Computed values

1. CsNO3 (R3m): SevenNet-0 (machine-learned potential) ΔHf -1.08 eV per atom [measured: CsNO3 (P31): formation enthalpy -506 kJ/mol (298 K)]
2. tetragonal CaInLa2 (P4/mmm, tetragonal): mBEEF calculated electronic band gap 0.00 eV
3. tetragonal Ag2HfPt (I4/mmm, tetragonal), using the HfPtPd2 cell parameters: PBEsol electronic DOS in a window of about ±0.2 eV centered on the Fermi energy 0.447 states/eV per atom, average Fermi velocity 4.567 10⁵ m/s, directionally averaged bare plasma frequency 4.602 eV, Drude ħω_p (ab-plane component) 5.182 eV, ħω_p,c 3.138 eV, direction-averaged ρλ 14.96 10⁻¹⁶ Ω m²
4. rhombohedral Ag2Al3Ga3 (R32, rhombohedral): PBEsol ΔHf 0.03 eV per atom